Calculated properties

r2SCAN run on B3 Hf2 Na1 Sn1 (#187) finished: total magnetic moment per atom = 0.0 μB/atom
PBEsol run on Ir1 Si2 (#12) finished: total magnetic moment per atom = 0.0 μB/atom
r2SCAN+U run on O4 Si1 V1 (#63) finished: total magnetic moment per atom = 0.0 μB/atom
r2SCAN run on Ge1 K1 Li1 P4 Zn1 (#82) finished: total magnetic moment per atom = 0.0 μB/atom
r2SCAN+U run on Ba2 Bi2 O5 (#58) finished: total magnetic moment per atom = 0.0 μB/atom
r2SCAN run on O9 Sc1 Ta3 (#26) finished: total magnetic moment per atom = 0.0 μB/atom
r2SCAN+rVV10 run on CsAcO2 (P63/mmc) finished: total magnetic moment per atom = 0.0 μB/atom
r2SCAN run on Hf2 N5 V3 (#12) finished: total magnetic moment per atom = 0.0 μB/atom